* In6P3Sb2As (#8): SevenNet-0 (machine-learned potential) (remark: without LO-TO splitting) highest-frequency Γ mode without LO–TO splitting 286 cm⁻¹
* WMo (001) surface (#74), slab thickness = 13.5 Å: PBE (remark: doubtful) near-Fermi-level density of states (DOS, window half-width ≈ 0.2 eV) 0.683 states/eV per atom
* MgAs2O6 (100) surface (#136), slab thickness = 6.7 Å: r2SCAN (remark: doubtful: it includes the strain energy of another functional's geometry) E_surf 0.7 J m⁻²
* W3Mo2 (001) surface (#12), slab thickness = 10.0 Å: PBEsol electron work function 3.9 eV